Calculated properties

formula  system  theory  remark  ²H C_Q [MHz]  electric field gradient asymmetry parameter
amorphous InGaZnO4 cooled from the melt at 270 K/ps  H atom (of a hydroxyl; nearest O at 0.976 and 1.85 Å; its O has In at 2.31 Å (which has 4 O), In at 2.40 Å (6 O), In at 2.46 Å (7 O), In at 2.57 Å (6 O)) at interstitial H (charge -1; as a hydroxyl; nearest metals Zn at 2.3 Å, In at 2.5 Å, In at 2.6 Å, In at 2.7 Å and In at 2.9 Å)  LAK on r²SCAN geometries  such values missed their lab check, which had only other elements; a learned potential made the glass; metals trap two of the electrons, and in HSE06 such forms are almost never as stable as charge +1  0.262  0.02
amorphous GaZnO_x (Ga/Zn = 1/1)  H atom (neighbours Ga at 1.56 Å (which has 3 O); nearest O at 2.74 and 2.89 Å) at an O vacancy holding two H (charge +2; as one H on metal and a hydroxyl; the missing O was bonded to 2 Ga and 2 Zn; nearest metals Ga at 1.8 Å, Zn at 2.6 Å, Zn at 2.9 Å, Ga at 3.0 Å and Zn at 3.1 Å)  LAK on r²SCAN geometries  such values missed their lab check, which had only other elements; a learned potential made the glass  0.079  0.05
a-In–Ga–Zn–O with cation ratio In:Ga:Zn = 1:1:2  H atom (of a hydroxyl; nearest O at 0.984 and 1.81 Å; its O has Zn at 1.93 Å (which has 4 O), Zn at 2.05 Å (5 O), Zn at 2.06 Å (4 O)) at interstitial H (charge +1; as a hydroxyl; nearest metals Zn at 2.3 Å, Zn at 2.6 Å, Zn at 2.6 Å, In at 2.7 Å and In at 2.8 Å)  r2SCAN  such values missed their lab check, which had only other elements; a learned potential made the glass  0.233  0.02